First-principles data

Q: What does HSE06+SOC give for In0.25Al0.0625Ga0.6875Sb/GaAs0.1875Sb0.8125 on GaSb(001)?
A: The conduction band offset ΔEc (positive if lower in the first layer) is -0.205 eV, the valence band offset ΔEv (positive if lower in the second layer) is 0.092 eV, the calculated Eg(first layer) is 0.484 eV and the calculated Eg(second layer) is 0.371 eV.

Q: What does DFT (r2SCAN) give for interfacial W impurity on an titanium lattice site, TiC(111) on 4H-SiC(0001) (3.05×10¹⁴ per cm²) (remark: an idealized interface; this method failed its lab check on Si and Ge)?
A: The site energy w.r.t. the main interface site (substituting for Ti, 1st TiC atomic layer) is 0.38 eV, the E_rel (replacing Ti, TiC atomic layer 3, ref. main interface site) is 0.00 eV and the relative energy (Ti site in bulk-like TiC vs. main interface site) is 0.17 eV.

Task: estimate the r²SCAN+rVV10 result for P-3m1 Sb2Te(0001) on Pnma Cd2GeAs4(100).
Answer: smallest cross-interface atomic separation 2.65 angstrom and interface dipole (ID) -0.63 eV

Q: What does r²SCAN with HSE06 band edges give for TaPt2 on top of CdTe(001) (remark: this method failed its lab check)?
A: The ΦBn is 0.29 eV and the ΦBp is 0.95 eV.

Q: What does r²SCAN+rVV10 give for NbC(100) (Fm-3m) on top of ZnSe2(100) (Pa-3)?
A: The smallest cross-interface atomic separation is 2.79 angstrom and the interface dipole (ID) is -0.55 eV.

Task: estimate the a dielectric-dependent hybrid+SOC result for SrSnO3/YLuO3 on SrSnO3(001).
Answer: valence band offset ΔEv (positive if lower in the second layer) -1.091 eV, calculated Eg(first layer) 4.281 eV and calculated Eg(second layer) 6.369 eV

Q: What does r²SCAN+rVV10 give for Co2MnSn(110) (Fm-3m) on top of InAs(110) (F-43m) (remark: this method failed a lab check: work of separation)?
A: The work of separation per unit area is 1.83 J m-2.

Task: estimate the r²SCAN+rVV10 with HSE06 band edges result for Fe2B(101) (I4/mcm)/BaTe2(112) (I4/mcm) (remark: this method failed a lab check: a barrier's change between two metals on one substrate).
Answer: ΦBn 0.54 eV and ΦBp 0.54 eV